First-principles data

When CNH on tetragonal WSi$_{2}$(112) with Si termination is calculated with r2SCAN+rVV10//rev-vdW-DF2 (remark: the same calculation in rev-vdW-DF2 missed its lab check; the surface itself rearranges), the formation energy referenced to gas-phase CH$_{4}$, NH$_{3}$ and H$_{2}$ is 2.08 eV.
We ran r2SCAN-D4//ωB97X-D3(BJ) on the gas-phase protolysis Zn(C2H5)2 + (CH3)2NNH2 → Zn(CH3N(CH3)NH)(C2H5) + C2H6 (remark: the same calculation in ωB97M-V missed its lab check on activation energies) and found that its enthalpy of the singlet transition state relative to the separated reactants at 298 K is 71.2 kJ mol⁻¹.
We ran r2SCAN+rVV10 on an S atom (bonded to H and C, and to Al of the surface) of intact adsorbed EtSH on clean α-Al$_{2}$O$_{3}$(0001) (surface coverage 0.73 nm⁻²) and found that its S–H bond length is 1.35 Å, its S–C bond length is 1.84 Å, its S–Al bond length to the surface is 2.41 Å and its height relative to the topmost heavy atom of the surface before adsorption is 2.7 Å.
We ran r2SCAN+rVV10 on the band of the twist of SiH2 bonded to two Ge (one mode per cell) at the reacting site before the step Cl* + H* → HCl(g) (with both atoms from the first of two neighbouring top atoms that aren't dimerised (SiH-Cl and SiH-H); each site atom also has an outer H) on otherwise H-covered Ge(001)-2×1, with its top layer of Si (2.6 nm² cell) (remark: not checked against measurements; this method's intensities are noisy on Si and Ge, and weak ones by twofold or more) and found that its IR band intensity per simulation cell (electric field along the surface normal) is 0.0 km/mol.
When a Zn atom (neighbours O at 1.95, 1.98, 2.07 and 2.11 Å; H at 1.69 Å; nearest metal Zn at 2.72 Å; 1.69 Å from the defect) at interstitial H (charge 0; as H on metal; nearest metals Zn at 1.7 Å, Ga at 2.2 Å, Zn at 2.8 Å, Ga at 2.8 Å and Ga at 3.0 Å) in amorphous-phase InGaZnO$_{4}$ is calculated with HSE06 on r2SCAN geometries (remark: a learned potential made the glass; the isotropic part lacks core polarization; this form is never the stable one in HSE06), the isotropic ⁶⁷Zn hyperfine coupling constant is -64.1 MHz, the ⁶⁷Zn hyperfine tensor eigenvalue closest to zero is -47.2 MHz, the ⁶⁷Zn hyperfine principal value (intermediate in magnitude) is -62.7 MHz and the principal ⁶⁷Zn HFCC (largest in magnitude) is -82.2 MHz.
When a free-standing 1.13 nm thick (111) film of Pt in Fm-3m (5 atomic layers, 300 K, current along [1-21]) is calculated with RPBE on rescaled PBEsol geometries (remark: not checked against measurements), the ballistic conductance per unit width for a Fermi level shift of -0.2 eV is 25.1 G₀/nm, the ballistic conductance per unit width for a Fermi level shift of -0.1 eV is 27.4 G₀/nm, the ballistic conductance per unit width for a Fermi level shift of +0.1 eV is 20.8 G₀/nm and the ballistic conductance per unit width for a Fermi level shift of +0.2 eV is 18.3 G₀/nm.
When the gas-phase dissociation NiPr → (CH3)2CN + H (parent molecule: isopropylnitrene) is calculated with r2SCAN-D4//ωB97X-D3(BJ) (remark: not checked against measurements), the dissociation energy at 0 K is 1.17 eV.
When the gas-phase electron-impact dissociative ionization SiHF + e⁻ → H⁺ + SiF + 2e⁻ is calculated with PBE0-D3(BJ)//ωB97X-D3(BJ) (remark: not checked against measurements), the thermochemical threshold at 0 K is 16.62 eV.
When CH$_{4}$ on a β-Si$_{3}$N$_{4}$(0001) substrate with OH and NH areal densities of 6.0 and 6.0 nm⁻², respectively (intact molecule, surface coverage 0.67 nm^-2) is calculated with HSE06-D3//r2SCAN+rVV10 (remark: not checked against measurements; the surface is metastable, as it has a lower form), the adsorption energy (negative if bound) is -0.15 eV.
When cleavage on the (110) plane of Fe in Im-3m, cubic (bulk interplanar distance at the cut d = 1.97 Å) is calculated with PBEsol, the traction at a rigid opening displacement of 1.4 Å is 20.8 GPa, the traction at a rigid opening displacement of 1.9 Å is 11.2 GPa, the traction at a rigid opening displacement of 2.6 Å is 4.34 GPa and the traction at a rigid opening displacement of 3.6 Å is 0.85 GPa.
We ran RPBE on substitutional copper (CuAu) in face-centered cubic Au (remark: the same calculation in PBEsol missed its lab check) and found that its triply degenerate eigenvalue of the elastic dipole tensor (> 0 for dilatation of the crystal) is -3.9 eV.
We ran HSE06 on B on C's site next to a vacancy of C in C in Fd-3m (in its lowest form at each charge) (remark: it may have changed its form) and found that its E$_{v}$-referenced 0/-1 charge-state transition energy at -2% biaxial strain in the (001) plane, most favourable orientation is 1.743 eV.